- cinnabar-type CdTe, Ca_Cd center, on 1 of 12 sublattice sites: LDA (remark: doubtful: it includes the strain energy of another functional's geometry) substitutional energy -2.24 eV
- W2Mo7Pt3 (Pm), Ti substituting for Mo (site 3 of 4), 1 in 14: TM (remark: doubtful: it includes the strain energy of another functional's geometry) substitutional energy -0.52 eV
- LiBa₅Nb₄O₁₅ (R3̄m), Sb_Nb center (3-fold site), on 1 of 4 sublattice sites: HSE06 (remark: doubtful: it includes the strain energy of another functional's geometry) substitutional energy 5.38 eV
- BaCu₂Al₃ (Cmcm), Zn_Cu center, on 1 of 8 sublattice sites: HSE06 substitutional energy 0.30 eV